Rb₂KI₂ [P4/nmm, no. 129]
functional: rev-vdW-DF2
exfoliation energy: 17.5 meV/Å²
depth of a free layer's highest filled level below the vacuum's: 2.52 eV
net moment of a free layer: 0 μB per nm²
calculated excess of a free layer's band gap over the crystal's: 0.00 eV
step in the vacuum level across a free layer: 0.00 eV

NiScGa2S5 [P3m1]
functional: r2SCAN+rVV10
exfoliation energy: 19.0 meV/Å²